| Compound | Space group | Functional | Result |
|---|---|---|---|
| Sr4OSe3 | No. 47 | DFT-PBEsol | formation enthalpy -2.11 eV atom⁻¹ |
| BiCdInCl6 | No. 149 | DFT-r2SCAN | calculated density 3.744 g/cm³; average nearest-neighbor distance 2.717 angstrom; a-axis length 6.962 angstrom; lattice constant c 6.855 angstrom; ⟨dNN⟩ (In site, 6-fold coordination) 3.188 angstrom |